Simulation summary

PBE predicts that a freestanding sheet of AlGaMnS₄ (+4.5% uniaxial strain in its plane, at right angles to a shortest lattice vector) has an avg. NN distance r_NN of 2.326 Å, a distance between the outermost atomic planes of 9.065 Å, a shortest center-to-vertex distance in the Al coordination polyhedron of 2.204 Å, a largest Al–ligand distance in the first coordination shell of 2.388 Å and an in-plane transverse strain of -1.654 %.
PBE predicts that CoO (I4̄m2, No. 119) (+1.2% shear strain between [110] and [001]) has an avg. NN distance r_NN of 1.948 Å, a shortest center-to-vertex distance in the Co coordination polyhedron of 1.948 Å and a largest Co–ligand distance in the first coordination shell of 1.952 Å.
r2SCAN predicts that NbZn₂ (Fd3̄m, No. 227) (on the lattice of ZrZn2) has an avg. NN distance r_NN of 2.745 Å and an average nearest-neighbor distance at the 16-coordinate Nb site of 3.078 Å.
r²SCAN+D3(BJ) gives MoSTe (R3m) (+2% uniaxial strain along [1-100], other dimensions held) an avg. NN distance r_NN of 2.522 Å, a shortest center-to-vertex distance in the Te coordination polyhedron of 2.709 Å and a largest Te–ligand distance in the first coordination shell of 2.721 Å.
PBEsol predicts that CeZn₅ (P6/mmm, No. 191) (+2.4% biaxial strain in the (11-20) plane, other dimensions held) has an avg. NN distance r_NN of 2.703 Å, a shortest center-to-vertex distance in the Ce coordination polyhedron of 3.067 Å and a largest Ce–ligand distance in the first coordination shell of 3.428 Å.
PBE predicts that a freestanding sheet of GeSSe has an avg. NN distance r_NN of 2.494 Å, a distance between the outermost atomic planes of 2.914 Å, a unit-cell parameter a of 3.537 Å and an average nearest-neighbor distance at the 6-coordinate Ge site of 2.510 Å.
PBEsol predicts that fluorite CdF₂ (Fm3̄m, No. 225) (-3.6% biaxial strain in the (001) plane, other dimensions held) has an avg. NN distance r_NN of 2.276 Å, a shortest center-to-vertex distance in the Cd coordination polyhedron of 2.276 Å and a largest Cd–ligand distance in the first coordination shell of 2.276 Å.
PBEsol gives As₃Sb (Pm, No. 6) (+1.6% uniaxial strain along [001], other dimensions held) an avg. NN distance r_NN of 2.586 Å, a shortest center-to-vertex distance in the Sb coordination polyhedron of 2.721 Å and a largest Sb–ligand distance in the first coordination shell of 3.097 Å.
PBE gives a sheet of Sb3GaSe4Te2 (+1.5% biaxial strain in its plane) an avg. NN distance r_NN of 2.706 Å, a distance between the outermost atomic planes of 7.829 Å, a shortest center-to-vertex distance in the Ga coordination polyhedron of 2.442 Å and a largest Ga–ligand distance in the first coordination shell of 3.772 Å.
LDA predicts that As₂Ga₂Mg (Cmmm, No. 65) (on the lattice of CdGa2As2) has an avg. NN distance r_NN of 2.580 Å and an average nearest-neighbor distance at the 6-coordinate Mg site of 2.765 Å.
PBEsol gives a freestanding sheet of Cl₃V (+4.5% biaxial strain in its plane) an avg. NN distance r_NN of 2.362 Å, a distance between the outermost atomic planes of 2.681 Å, a shortest center-to-vertex distance in the Cl coordination polyhedron of 2.362 Å and a largest Cl–ligand distance in the first coordination shell of 2.362 Å.
PBEsol predicts that ordered Hf₀.₅Zr₀.₂₅Ti₀.₂₅O₂ (P4̄2m, No. 111) (-3% uniaxial strain along [110], other dimensions held) has an avg. NN distance r_NN of 1.969 Å, a shortest center-to-vertex distance in the Hf coordination polyhedron of 2.035 Å and a largest Hf–ligand distance in the first coordination shell of 2.310 Å.
PBEsol gives TiO2 (Fm-3m) (on the lattice of ZrO2) an avg. NN distance r_NN of 2.188 Å and an average nearest-neighbor distance at the 8-coordinate Ti site of 2.188 Å.
PBEsol predicts that monoclinic As₂Co (+4.5% shear strain between [010] and [001]) has an avg. NN distance r_NN of 2.304 Å, a shortest center-to-vertex distance in the As coordination polyhedron of 2.267 Å and a largest As–ligand distance in the first coordination shell of 2.500 Å.
LDA predicts that AlN₄Y₃ (R3̄m, No. 166) (on the lattice of Y3ScN4) has an avg. NN distance r_NN of 2.345 Å and an average nearest-neighbor distance at the 6-coordinate Al site of 2.242 Å.
PBEsol predicts that a freestanding sheet of O₆ReW (+1% biaxial strain in its plane) (remark: doubtful) has an avg. NN distance r_NN of 1.803 Å and a shortest center-to-vertex distance in the O coordination polyhedron of 1.677 Å.
PBEsol predicts that Heusler AgAuZn₂ (+2.4% biaxial strain in the (001) plane, other dimensions held) has an avg. NN distance r_NN of 2.745 Å, a shortest center-to-vertex distance in the Au coordination polyhedron of 2.745 Å and a largest Au–ligand distance in the first coordination shell of 2.745 Å.
PBE+D3(BJ) gives Se₆Sn₂V (P3̄m1, No. 164) (+1.12% shear strain between [11-20] and [0001]) an avg. NN distance r_NN of 2.651 Å, a shortest center-to-vertex distance in the Sn coordination polyhedron of 2.699 Å and a largest Sn–ligand distance in the first coordination shell of 2.707 Å.
PBEsol gives MgHgS2 (P-4m2) (on the lattice of CdHgS2) an avg. NN distance r_NN of 2.515 Å and an average nearest-neighbor distance at the 4-coordinate Mg site of 2.492 Å.
r²SCAN+rVV10 predicts that SnGeSSe (Pm) (+3% biaxial strain in the (001) plane, other dimensions held) has an avg. NN distance r_NN of 2.557 Å, a shortest center-to-vertex distance in the S coordination polyhedron of 2.425 Å and a largest S–ligand distance in the first coordination shell of 2.657 Å.
PBEsol gives a sheet of PbMnCl2I2 (+2.4% biaxial strain in its plane) an avg. NN distance r_NN of 2.744 Å, a distance between the outermost atomic planes of 3.738 Å, a shortest center-to-vertex distance in the I coordination polyhedron of 2.849 Å and a largest I–ligand distance in the first coordination shell of 3.191 Å.
rev-vdW-DF2 predicts that WSSe (P3m1) (on the lattice of GeSSe) has an avg. NN distance r_NN of 2.507 Å and an average nearest-neighbor distance at the 6-coordinate W site of 2.530 Å.
PBEsol gives O₆Pb₂SnZr (P4/mmm, No. 123) (on the lattice of Pb2SnTiO6) an avg. NN distance r_NN of 2.155 Å and an average nearest-neighbor distance at the 6-coordinate Zr site of 2.009 Å.
rev-vdW-DF2 predicts that ISbW (P6̄m2, No. 187) (on the lattice of WBiI) has an avg. NN distance r_NN of 2.824 Å and an average nearest-neighbor distance at the 3-coordinate Sb site of 2.813 Å.